Simulation summary

* titanium tantalum vanadium oxide (TiTaVO6) [Pc]: r²SCAN+U (remark: without scattering by spins) lattice thermal conductivity along a at 300 K by the Boltzmann equation in r2SCAN+U 5.16 W/(m K), lattice thermal conductivity along b at 300 K by the Boltzmann equation in r2SCAN+U 4.25 W/(m K), lattice thermal conductivity along c at 300 K by the Boltzmann equation in r2SCAN+U 3.43 W/(m K), lattice thermal conductivity in its best direction at 300 K by the Boltzmann equation in r2SCAN+U 5.26 W/(m K), mean lattice thermal conductivity with one isotope of each element at 300 K by the Boltzmann equation in r2SCAN+U 4.31 W/(m K)
* nickel oxide (Ni9O10) [P-1]: r²SCAN+U (remark: without scattering by spins) lattice thermal conductivity along a at 300 K by the Boltzmann equation in r2SCAN+U 12.89 W/(m K), lattice thermal conductivity along b at 300 K by the Boltzmann equation in r2SCAN+U 13.37 W/(m K), lattice thermal conductivity along c at 300 K by the Boltzmann equation in r2SCAN+U 10.61 W/(m K), lattice thermal conductivity in its best direction at 300 K by the Boltzmann equation in r2SCAN+U 13.40 W/(m K), mean lattice thermal conductivity with one isotope of each element at 300 K by the Boltzmann equation in r2SCAN+U 12.42 W/(m K)